DFT results

r²SCAN predicts that fluorite PtAl2(110) under a thin melt-quenched TiN layer (layer of 45 atoms per nm², mean of 2 samples, 148 Å² surface cell) (remark: not checked against measurements; a learned potential made the layer; so thin a layer can crystallize, which makes the result depend on the cell) has a fraction of reflected electrons with conserved in-plane wavevector of 0.29 and a fraction of electrons undergoing interband reflection of 0.53.